Computed values

LDA gives KBrF6 [R-3m] a heat of formation of -1.75 eV atom⁻¹.